Calculated properties

* Bi2Sb2Te3 [No. 166]: r2SCAN+rVV10, quasi-harmonic to first order mean αL (r²SCAN, 300–1000 K) 15.2 ppm/°C, constant-volume thermal pressure coefficient at 300 K from the r2SCAN functional 1.51 MPa/K, r2SCAN Grüneisen parameter γ at 300 K 1.23, orientationally averaged coefficient of linear thermal expansion α at 300 K from r2SCAN with van der Waals interactions 15.13 ppm/°C
* Zn3BeS4 [No. 160]: r2SCAN+rVV10, quasi-harmonic to first order mean αL (r²SCAN, 300–1000 K) 8.0 ppm/°C, constant-volume thermal pressure coefficient at 300 K from the r2SCAN functional 1.71 MPa/K, r2SCAN Grüneisen parameter γ at 300 K 0.87, direction-averaged linear expansion coefficient αL(300 K) computed with the r2SCAN functional 6.9 ppm/°C
* wurtzite-stannite Cu2MgSiS4: r2SCAN+rVV10, quasi-harmonic to first order mean αL (r²SCAN, 300–1000 K) 9.6 ppm/°C, constant-volume thermal pressure coefficient at 300 K from the r2SCAN functional 2.05 MPa/K, r2SCAN Grüneisen parameter γ at 300 K 1.06, direction-averaged linear expansion coefficient αL(300 K) computed with the r2SCAN functional 8.5 ppm/°C